Simulation summary

low-cristobalite SiO2(101) (single-silanol coverage: 4.9 nm⁻²), band of the bend of OH bonded to Si (mixed with the Si-O stretch of OH bonded to Si; motion of the slab's own bonds; one mode per cell) at the reacting site before the step O-H* + RuCp2 → O-Ru(C5H5)* + CpH, in-plane cell area of 1.6 nm²; rev-vdW-DF2 (remark: not checked against measurements); IR intensity per cell with the field normal to the surface 11 km/mol
β-Si3N4(0001) covered with NH2 (6.0 nm⁻²) and NH (6.0 nm⁻²), band of the C-C stretch of CH3 bonded to C (mixed with the antisymmetric Si-N stretch of NH bonded to two Si; the higher in wavenumber of 2 such; one mode per cell) at the reacting site after the step Ru(dmbd)(CO)3 → Ru(dmbd)(CO)2* + CO (dmbd = 2,3-dimethylbutadiene), in-plane cell area of 1.5 nm²; PBEsol (remark: not checked against measurements; the product may have lower forms); IR intensity per cell with the field normal to the surface 1.7 km/mol
Si(001)-(2×1):H surface (termination intact outside the sites involved), band of the Si-Cl stretch of Cl bonded to Si (one mode per cell) at the reacting site after the step BCl3(g) → BCl2* + Cl* (at the two atoms of one dimer (bare Si and bare Si)), in-plane cell area of 2.4 nm²; PBEsol (remark: not checked against measurements; the product may have lower forms); IR intensity per cell with the field normal to the surface 17 km/mol
a-InGaZnO4 terminated by OH at an areal density of 6.9 nm⁻², band of the bend of OH bonded to Ga and In (mixed with the Hf-O stretch of OH bonded to Hf and In; the lower in wavenumber of 2 such; one mode per cell) at the reacting site before the step O-H* + O-HfCl3* → (O)2HfCl2* + HCl (earlier: HfCl4 binds at O-H and loses Cl as HCl), in-plane cell area of 1.2 nm²; PBEsol (remark: not checked against measurements; one small patch, and a learned potential made the glass; rough, from few k-points); in-plane infrared intensity I_x + I_y per cell 44 km/mol